DFT results

C15 MgZn₂; r²SCAN; lattice constant a 7.276 Å
GaSe (gallium(II) selenide), neutral V_{Se} center in a sheet, 36-atom supercell; r²SCAN; ionization potential 5.65 eV
TaSnS₄ in P2/m, 2D sheet, N = 2 layers; DFT-LDA; work function 5.74 eV
KSr₂AsI₂(11-20) surface in P-6m2, film thickness 4.5 Å; GGA-PBEsol; mean distance to the nearest neighbour 3.141 Å; distance between the film's outermost nuclei 2.500 Å; shortest distance between two atoms 2.926 Å
GaInO₃ in R3; GGA-PBEsol; lattice constant a 5.346 Å; lattice constant c 14.02 Å; density 6.675 g/cm³; mean distance to the nearest neighbour 2.002 Å; mean distance from In to its 6 nearest neighbours 2.197 Å
WGe₂ (tungsten digermanide) in I4/mmm, (001) surface plane, film thickness 16.4 Å; GGA-PBE; surface energy 1.47 J/m2
InGa5As6 in P31m, (10-10) surface, 12.1 Å film; GGA-PBEsol; ionization potential 5.08 eV
Al (aluminum), (110) surface plane, film thickness 8.5 Å; GGA-PBE (remark: doubtful: it includes the strain energy of another functional's geometry); surface energy 1.02 J/m2 [experiment: Al (Fm-3m): mean surface energy = 1.14 J/m² (in ultra high vacuum or helium)]
alpha-cristobalite silicon dioxide(100) surface, film thickness 5.0 Å; GGA-PBEsol; ionization potential 8.57 eV [experiment: SiO2 (amorphous): ionisation energy = 9.4 eV]
PtS₂ (platinum(IV) sulfide), 2D sheet; revPBE; ionization potential 6.13 eV
Pt2NiTe3, (100) film, about 8 Å thick (on the ordered crystal's own axes), with Se for the outermost Te; WC; calculated band gap 0.00 eV
Cs₂Rb₂Au₇Sn₂ in R3m; GGA-PBEsol; volume 30.2 Å³/atom
NiAl7 in P-1, neutral Al vacancy (next to 11 Al and 1 Ni), 32-atom cell; r²SCAN; density of states within about 0.4 eV of the Fermi level 0.397 states/eV per atom
B₃N₂P in Cm; GGA-PBE; formation energy -0.53 eV/atom
Na₃LiSb₂Nb₂O₁₂ in R3; GGA-PBE; bulk modulus 128 GPa
Co₂Ni(0001) surface in P-3m1, film thickness 18.0 Å; GGA-PBEsol; density of states within about 0.2 eV of the Fermi level 1.100 states/eV per atom; spin polarisation near the Fermi level -71.44 %; largest spin moment on one atom 1.731 μB
bcc tantalum metal(001) surface, film thickness 16.6 Å; EAM (force field); surface energy 2.28 J/m2 [experiment: Ta (bcc, Im-3m): mean surface energy = 2.9 J/m² (best value, extrapolated to 0 K)]
NiCuAl₂ in Imm2; PET-OMat-S (machine-learned potential); shear modulus (Hill average) 74.33 GPa; Young's modulus (Hill average) 184.6 GPa; Poisson's ratio (Hill average) 0.242; longitudinal speed of sound in a polycrystal 6.224 km/s; transverse speed of sound in a polycrystal 3.632 km/s; elastic Debye temperature 510.3 K
GeSi₄C₅ in Imm2, B_{Si} center (site 1 of 2), 12.5% B-doped; r²SCAN; calculated widest gap near the Fermi level 1.427 eV; calculated gap between filled and empty levels 0.000 eV
GeSi₃ in P2/m; HSE06@PBE; calculated band gap 1.01 eV
PdPTe in Cm; GGA-PBE; density of states within about 0.2 eV of the Fermi level 0.422 states/eV per atom; mean Fermi velocity 7.581 10⁵ m/s
CdZnO2 in P3m1, (11-20) surface, 16.8 Å film; GGA-PBEsol; ionization potential 5.65 eV
HfZrPtS₆, neutral Hf_{Pt} center in a sheet, 36-atom supercell; GGA-PBE; ionization potential 6.31 eV
Ti₃SnS₈, Sc_{Ti} center in a sheet, 1/9 substitution; PET-OMat-S (machine-learned potential); substitution energy -0.36 eV
WTi5C6 in P-1, B substituting for C (next to 4 Ti and 2 W), 1 in 18; r²SCAN; density of states within about 0.4 eV of the Fermi level 0.246 states/eV per atom
La₂GeBr₂ in R-3m, 2D sheet, N = 3 layers; rev-vdW-DF2; electron affinity 4.47 eV
Pb₄GeSeTe₄(11-20) surface in R3m, film thickness 4.4 Å; GGA-PBEsol; ionization potential 4.70 eV
O3-sodium cobalt oxide(11-20) surface, film thickness 7.3 Å; MACE-MPA-0 (machine-learned potential); surface energy 0.99 J/m2
Cd₂HgSeTe₂ in P3m1; DFT-LDA (remark: doubtful); elastic constant C44 12.83 GPa; Poisson's ratio (Hill average) 0.368; longitudinal speed of sound in a polycrystal 3.171 km/s; transverse speed of sound in a polycrystal 1.449 km/s; elastic Debye temperature 153.7 K
BiSbTe₂Se in R3m, 2D sheet, number of layers: 1; PBE+D3(BJ); calculated band gap 0.85 eV
IrPtNiAl3 in P4mm, neutral Al vacancy (next to 6 Al, 4 Ir and 4 Ni), 24-atom cell, from the pure elements; GGA-PBEsol (remark: doubtful); formation energy 2.69 eV
Ta₄NbWC₂N₄ in Imm2; DFT-LDA; formation energy -1.27 eV/atom